{"formula": "InGaZnO4 (amorphous, low density, 5.24 g/cm³)", "case": "O atom (bonded to 2 In and 1 Zn; to 2 In and 2 Zn without the defect; 2.39 Å from the defect) at an O vacancy with one H 4.2 Å away (charge -1; as H on metal; the missing O was bonded to 2 In and 1 Zn; the metals nearest to the vacant site are In at 1.6 Å, In at 1.8 Å, Zn at 2.2 Å, Zn at 2.6 Å and In at 3.4 Å)", "xc": "DFT-r2SCAN", "remark": "not checked against measurements; a learned potential made the glass; metals trap two of the electrons, and in HSE06 such forms are almost never as stable as charge +1; without the cell's charged background, about 0.2 eV higher per unit of positive charge; with the core hole its sign may differ", "ΔE_B(O 1s, initial state) with respect to the pristine-film O average [eV]": -0.32, "initial-state chemical shift of the O 1s XPS binding energy from the same atom's defect-free value [eV]": -0.32}
{"formula": "amorphous In-Ga-Zn oxide (In:Ga:Zn = 3:2:1)", "case": "O atom (bonded to 3 In and 1 Ga; 3.21 Å from the defect) at an O vacancy (charge 0; the missing O was bonded to 1 In, 1 Ga and 1 Zn; nearest metals Zn at 1.6 Å, Ga at 1.6 Å, In at 2.2 Å, Ga at 3.2 Å and Ga at 3.7 Å)", "xc": "DFT-r2SCAN", "remark": "not checked against measurements; a learned potential made the glass; with the core hole its sign may differ", "ΔE_B(O 1s, initial state) with respect to the pristine-film O average [eV]": 0.09, "initial-state chemical shift of the O 1s XPS binding energy from the same atom's defect-free value [eV]": -0.16}
{"formula": "amorphous In-Ga oxide (In:Ga = 1:5)", "case": "O atom (bonded to 1 In and 2 Ga; 2.62 Å from the defect) at an O vacancy holding two H (charge 0; as two H on metals; the missing O was bonded to 1 In and 2 Ga; nearest metals Ga at 1.6 Å, Ga at 2.1 Å, In at 2.4 Å, Ga at 3.2 Å and Ga at 3.6 Å)", "xc": "DFT-r2SCAN", "remark": "not checked against measurements; a learned potential made the glass; with the core hole its sign may differ", "ΔE_B(O 1s, initial state) with respect to the pristine-film O average [eV]": -0.41, "initial-state chemical shift of the O 1s XPS binding energy from the same atom's defect-free value [eV]": -0.06}
{"formula": "amorphous ternary oxide containing gallium and zinc in a mole ratio of 2 to 1", "case": "O atom (bonded to 2 Ga and 1 Zn; 2.98 Å from the defect) at an O vacancy (charge +2; the missing O was bonded to 2 Ga and 1 Zn; nearest metals Zn at 1.9 Å, Ga at 1.9 Å, Ga at 3.0 Å, Zn at 3.3 Å and Ga at 3.5 Å)", "xc": "DFT-r2SCAN", "remark": "not checked against measurements; a learned potential made the glass; without the cell's charged background, about 0.2 eV higher per unit of positive charge; with the core hole its sign may differ", "ΔE_B(O 1s, initial state) with respect to the pristine-film O average [eV]": 0.21, "initial-state chemical shift of the O 1s XPS binding energy from the same atom's defect-free value [eV]": 0.46}
{"formula": "amorphous ternary oxide containing indium and zinc in a mole ratio of 5 to 1", "case": "O atom (bonded to 4 In; 3.22 Å from the defect) at an O vacancy holding one H (charge -1; as H on metal; the missing O was bonded to 3 In; nearest metals In at 1.7 Å, In at 1.9 Å, In at 2.3 Å, Zn at 3.0 Å and In at 3.8 Å)", "xc": "DFT-r2SCAN", "remark": "not checked against measurements; a learned potential made the glass; it may ionize in a larger cell; metals trap two of the electrons, and in HSE06 such forms are almost never as stable as charge +1; without the cell's charged background, about 0.2 eV higher per unit of positive charge; with the core hole its sign may differ", "ΔE_B(O 1s, initial state) with respect to the pristine-film O average [eV]": -0.02, "initial-state chemical shift of the O 1s XPS binding energy from the same atom's defect-free value [eV]": -0.18}
{"formula": "amorphous phase of In-Ga-Zn-O with 2:1:3 cation stoichiometry", "case": "O atom (bonded to 2 Ga and 1 Zn; 3.13 Å from the defect) at an O vacancy holding one H (charge +1; as H on metal; the missing O was bonded to 3 In; nearest metals In at 2.1 Å, In at 2.2 Å, In at 2.6 Å, Ga at 2.7 Å and Ga at 3.2 Å)", "xc": "DFT-r2SCAN", "remark": "not checked against measurements; a learned potential made the glass; without the cell's charged background, about 0.2 eV higher per unit of positive charge; with the core hole its sign may differ", "ΔE_B(O 1s, initial state) with respect to the pristine-film O average [eV]": -0.45, "initial-state chemical shift of the O 1s XPS binding energy from the same atom's defect-free value [eV]": 0.11}
{"formula": "amorphous Ga-Zn oxide (Ga:Zn = 1:2)", "case": "O atom (bonded to 1 Ga and 2 Zn; 2.95 Å from the defect) at interstitial H (charge -1; as a hydroxyl; nearest metals Zn at 2.5 Å, Ga at 2.5 Å, Zn at 2.6 Å, Ga at 2.7 Å and Zn at 2.8 Å)", "xc": "DFT-r2SCAN", "remark": "not checked against measurements; a learned potential made the glass; it may ionize in a larger cell; metals trap two of the electrons, and in HSE06 such forms are almost never as stable as charge +1; without the cell's charged background, about 0.2 eV higher per unit of positive charge; with the core hole its sign may differ", "ΔE_B(O 1s, initial state) with respect to the pristine-film O average [eV]": -0.01, "initial-state chemical shift of the O 1s XPS binding energy from the same atom's defect-free value [eV]": -0.03}
{"formula": "amorphous In-Ga-Zn oxide (In:Ga:Zn = 2:3:1)", "case": "O atom (bonded to 2 In and 1 Zn; 2.89 Å from the defect) at interstitial H (charge -1; as a hydroxyl; nearest metals Ga at 2.3 Å, In at 2.7 Å, In at 2.8 Å, In at 3.1 Å and Ga at 3.2 Å)", "xc": "DFT-r2SCAN", "remark": "not checked against measurements; a learned potential made the glass; it may ionize in a larger cell; metals trap two of the electrons, and in HSE06 such forms are almost never as stable as charge +1; without the cell's charged background, about 0.2 eV higher per unit of positive charge; with the core hole its sign may differ", "ΔE_B(O 1s, initial state) with respect to the pristine-film O average [eV]": -0.26, "initial-state chemical shift of the O 1s XPS binding energy from the same atom's defect-free value [eV]": 0.03}
{"formula": "amorphous phase of In-Ga-Zn-O with 1:3:6 cation stoichiometry", "case": "O atom (bonded to 1 In and 3 Zn; 2.89 Å from the defect) at an O vacancy holding one H (charge +1; as H on metal; the missing O was bonded to 4 Zn; nearest metals Zn at 1.8 Å, Zn at 2.1 Å, Zn at 2.7 Å, Zn at 2.8 Å and Ga at 3.5 Å)", "xc": "DFT-r2SCAN", "remark": "not checked against measurements; a learned potential made the glass; without the cell's charged background, about 0.2 eV higher per unit of positive charge; with the core hole its sign may differ", "ΔE_B(O 1s, initial state) with respect to the pristine-film O average [eV]": -0.44, "initial-state chemical shift of the O 1s XPS binding energy from the same atom's defect-free value [eV]": 0.05}
{"formula": "amorphous ternary oxide containing indium and gallium in a mole ratio of 1 to 1", "case": "O atom (bonded to 4 In and 1 Ga; 3.23 Å from the defect) at an O vacancy holding one H (charge -1; as H on metal; the missing O was bonded to 1 In and 2 Ga; nearest metals Ga at 1.6 Å, Ga at 1.6 Å, In at 2.3 Å, In at 3.4 Å and Ga at 3.6 Å)", "xc": "DFT-r2SCAN", "remark": "not checked against measurements; a learned potential made the glass; metals trap two of the electrons, and in HSE06 such forms are almost never as stable as charge +1; without the cell's charged background, about 0.2 eV higher per unit of positive charge; with the core hole its sign may differ", "ΔE_B(O 1s, initial state) with respect to the pristine-film O average [eV]": -0.37, "initial-state chemical shift of the O 1s XPS binding energy from the same atom's defect-free value [eV]": -0.04}
{"formula": "amorphous ternary oxide containing indium and zinc in a mole ratio of 2 to 1", "case": "O atom (bonded to 4 In; 2.81 Å from the defect) at interstitial H (charge -1; as a hydroxyl; nearest metals Zn at 2.4 Å, In at 2.6 Å, In at 2.7 Å, Zn at 2.8 Å and In at 2.9 Å)", "xc": "DFT-r2SCAN", "remark": "not checked against measurements; a learned potential made the glass; it may ionize in a larger cell; metals trap two of the electrons, and in HSE06 such forms are almost never as stable as charge +1; includes a lasting rearrangement of the glass; without the cell's charged background, about 0.2 eV higher per unit of positive charge; with the core hole its sign may differ", "ΔE_B(O 1s, initial state) with respect to the pristine-film O average [eV]": 0.13, "initial-state chemical shift of the O 1s XPS binding energy from the same atom's defect-free value [eV]": 0.15}
{"formula": "amorphous Ga2O3", "case": "O atom (bonded to 3 Ga; 3.64 Å from the defect) at interstitial H (charge -1; as H on metal; nearest metals Ga at 1.7 Å, Ga at 1.8 Å, Ga at 2.6 Å, Ga at 2.9 Å and Ga at 3.2 Å)", "xc": "DFT-r2SCAN", "remark": "not checked against measurements; a learned potential made the glass; usually not the lowest form at this charge; without the cell's charged background, about 0.2 eV higher per unit of positive charge; with the core hole its sign may differ", "ΔE_B(O 1s, initial state) with respect to the pristine-film O average [eV]": -0.95, "initial-state chemical shift of the O 1s XPS binding energy from the same atom's defect-free value [eV]": -0.33}
{"formula": "amorphous ternary oxide containing indium and zinc in a mole ratio of 1 to 1", "case": "O atom (bonded to 1 In and 2 Zn; to 2 In and 2 Zn without the defect; 2.67 Å from the defect) at an O vacancy holding two H (charge 0; as two H on metals; the missing O was bonded to 3 In and 1 Zn; nearest metals Zn at 1.9 Å, In at 2.1 Å, In at 2.2 Å, In at 2.8 Å and In at 3.0 Å)", "xc": "DFT-r2SCAN", "remark": "not checked against measurements; a learned potential made the glass; with the core hole its sign may differ", "ΔE_B(O 1s, initial state) with respect to the pristine-film O average [eV]": -0.31, "initial-state chemical shift of the O 1s XPS binding energy from the same atom's defect-free value [eV]": 0.02}
{"formula": "amorphous ternary oxide containing indium and zinc in a mole ratio of 1 to 2", "case": "O atom (bonded to 1 In and 3 Zn; 2.81 Å from the defect) at an O vacancy holding one H (charge +1; as H on metal; the missing O was bonded to 4 Zn; nearest metals Zn at 1.8 Å, Zn at 1.8 Å, Zn at 2.0 Å, Zn at 2.4 Å and Zn at 3.1 Å)", "xc": "DFT-r2SCAN", "remark": "not checked against measurements; a learned potential made the glass; without the cell's charged background, about 0.2 eV higher per unit of positive charge; with the core hole its sign may differ", "ΔE_B(O 1s, initial state) with respect to the pristine-film O average [eV]": 0.37, "initial-state chemical shift of the O 1s XPS binding energy from the same atom's defect-free value [eV]": 0.32}
{"formula": "amorphous ternary oxide containing indium and gallium in a mole ratio of 3 to 1", "case": "O atom (bonded to 4 In; 3.74 Å from the defect) at an O vacancy (charge 0; the missing O was bonded to 3 In; nearest metals In at 1.6 Å, In at 2.2 Å, In at 2.6 Å, In at 2.8 Å and Ga at 3.0 Å)", "xc": "DFT-r2SCAN", "remark": "not checked against measurements; a learned potential made the glass; with the core hole its sign may differ", "ΔE_B(O 1s, initial state) with respect to the pristine-film O average [eV]": -0.58, "initial-state chemical shift of the O 1s XPS binding energy from the same atom's defect-free value [eV]": -0.04}
{"formula": "amorphous ternary oxide containing gallium and zinc in a mole ratio of 5 to 1", "case": "O atom (neighbours Ga at 1.91 Å (which has 4 O), Ga at 1.92 Å (4 O), Ga at 1.95 Å (5 O); 1.63 Å from the defect) at an O vacancy (charge +2; the missing O was bonded to 2 Ga and 1 Zn; nearest metals Ga at 1.8 Å, Zn at 2.4 Å, Ga at 2.5 Å, Ga at 3.2 Å and Ga at 3.5 Å)", "xc": "DFT-r2SCAN", "remark": "not checked against measurements; a learned potential made the glass; without the cell's charged background, about 0.2 eV higher per unit of positive charge; with the core hole its sign may differ", "ΔE_B(O 1s, initial state) with respect to the pristine-film O average [eV]": 0.70, "initial-state chemical shift of the O 1s XPS binding energy from the same atom's defect-free value [eV]": 0.51}
{"formula": "amorphous phase of In-Ga-Zn-O with 2:1:1 cation stoichiometry", "case": "O atom (bonded to 1 In, 1 Ga and 1 Zn; 2.79 Å from the defect) at interstitial H (charge -1; as H on metal; nearest metals Ga at 1.6 Å, In at 2.6 Å, Ga at 2.7 Å, Zn at 2.7 Å and Ga at 2.8 Å)", "xc": "DFT-r2SCAN", "remark": "not checked against measurements; a learned potential made the glass; usually not the lowest form at this charge; without the cell's charged background, about 0.2 eV higher per unit of positive charge; with the core hole its sign may differ", "ΔE_B(O 1s, initial state) with respect to the pristine-film O average [eV]": -0.31, "initial-state chemical shift of the O 1s XPS binding energy from the same atom's defect-free value [eV]": -0.22}
{"formula": "amorphous ternary oxide containing gallium and zinc in a mole ratio of 1 to 1", "case": "O atom (bonded to 3 Ga and 1 Zn; 3.53 Å from the defect) at interstitial H (charge -1; as a hydroxyl; nearest metals Zn at 2.4 Å, Zn at 2.4 Å, Zn at 2.5 Å, Zn at 2.6 Å and Ga at 2.7 Å)", "xc": "DFT-r2SCAN", "remark": "not checked against measurements; a learned potential made the glass; metals trap two of the electrons; includes a lasting rearrangement of the glass; without the cell's charged background, about 0.2 eV higher per unit of positive charge; with the core hole its sign may differ", "ΔE_B(O 1s, initial state) with respect to the pristine-film O average [eV]": 1.22, "initial-state chemical shift of the O 1s XPS binding energy from the same atom's defect-free value [eV]": -0.03}
{"formula": "amorphous ternary oxide containing indium and gallium in a mole ratio of 1 to 2", "case": "O atom (bonded to 3 In; 3.33 Å from the defect) at interstitial H (charge -1; as a hydroxyl; nearest metals Ga at 2.4 Å, Ga at 2.5 Å, Ga at 2.5 Å, In at 2.9 Å and Ga at 3.2 Å)", "xc": "DFT-r2SCAN", "remark": "not checked against measurements; a learned potential made the glass; metals trap two of the electrons, and in HSE06 such forms are almost never as stable as charge +1; without the cell's charged background, about 0.2 eV higher per unit of positive charge; with the core hole its sign may differ", "ΔE_B(O 1s, initial state) with respect to the pristine-film O average [eV]": -0.29, "initial-state chemical shift of the O 1s XPS binding energy from the same atom's defect-free value [eV]": -0.19}
{"formula": "amorphous phase of In-Ga-Zn-O with 1:1:2 cation stoichiometry", "case": "O atom (bonded to 2 Ga and 1 Zn; to 1 Ga and 2 Zn without the defect; 3.13 Å from the defect) at interstitial H (charge -1; as H on metal; nearest metals Ga at 1.6 Å, In at 2.2 Å, Zn at 2.6 Å, Zn at 2.7 Å and Ga at 3.6 Å)", "xc": "DFT-r2SCAN", "remark": "not checked against measurements; a learned potential made the glass; usually not the lowest form at this charge; includes a lasting rearrangement of the glass; without the cell's charged background, about 0.2 eV higher per unit of positive charge; with the core hole its sign may differ", "ΔE_B(O 1s, initial state) with respect to the pristine-film O average [eV]": 0.14, "initial-state chemical shift of the O 1s XPS binding energy from the same atom's defect-free value [eV]": 0.56}
{"formula": "amorphous ternary oxide containing indium and gallium in a mole ratio of 2 to 1", "case": "O atom (bonded to 2 In and 1 Ga; 2.54 Å from the defect) at an O vacancy holding two H (charge 0; as two H on metals; the missing O was bonded to 2 In and 2 Ga; nearest metals Ga at 2.0 Å, Ga at 2.0 Å, In at 2.6 Å, In at 2.6 Å and Ga at 3.5 Å)", "xc": "DFT-r2SCAN", "remark": "not checked against measurements; a learned potential made the glass; with the core hole its sign may differ", "ΔE_B(O 1s, initial state) with respect to the pristine-film O average [eV]": 0.10, "initial-state chemical shift of the O 1s XPS binding energy from the same atom's defect-free value [eV]": 0.09}
{"formula": "amorphous In-Ga-Zn oxide (In:Ga:Zn = 5:1:3)", "case": "O atom (bonded to 2 In and 2 Zn; 3.46 Å from the defect) at an O vacancy (charge +2; the missing O was bonded to 1 In, 1 Ga and 1 Zn; nearest metals Ga at 1.8 Å, Zn at 2.1 Å, In at 2.4 Å, Zn at 3.3 Å and In at 3.4 Å)", "xc": "DFT-r2SCAN", "remark": "not checked against measurements; a learned potential made the glass; without the cell's charged background, about 0.2 eV higher per unit of positive charge; with the core hole its sign may differ", "ΔE_B(O 1s, initial state) with respect to the pristine-film O average [eV]": 0.01, "initial-state chemical shift of the O 1s XPS binding energy from the same atom's defect-free value [eV]": -0.27}
{"formula": "amorphous phase of In-Ga-Zn-O with 1:4:1 cation stoichiometry", "case": "O atom (bonded to 2 Ga and 2 Zn; to 1 Ga and 2 Zn without the defect; 3.30 Å from the defect) at interstitial H (charge +1; as a hydroxyl; nearest metals Ga at 2.3 Å, In at 2.5 Å, In at 2.5 Å, Ga at 2.6 Å and Ga at 2.8 Å)", "xc": "DFT-r2SCAN", "remark": "not checked against measurements; a learned potential made the glass; without the cell's charged background, about 0.2 eV higher per unit of positive charge; with the core hole its sign may differ", "ΔE_B(O 1s, initial state) with respect to the pristine-film O average [eV]": 0.10, "initial-state chemical shift of the O 1s XPS binding energy from the same atom's defect-free value [eV]": 0.47}
{"formula": "amorphous phase of In-Ga-Zn-O with 5:1:6 cation stoichiometry", "case": "O atom (bonded to 4 In; 2.94 Å from the defect) at an O vacancy (charge +2; the missing O was bonded to 2 In and 2 Zn; nearest metals Zn at 2.1 Å, In at 2.2 Å, In at 2.6 Å, Zn at 2.8 Å and Zn at 3.1 Å)", "xc": "DFT-r2SCAN", "remark": "not checked against measurements; a learned potential made the glass; without the cell's charged background, about 0.2 eV higher per unit of positive charge; with the core hole its sign may differ", "ΔE_B(O 1s, initial state) with respect to the pristine-film O average [eV]": 0.62, "initial-state chemical shift of the O 1s XPS binding energy from the same atom's defect-free value [eV]": 0.46}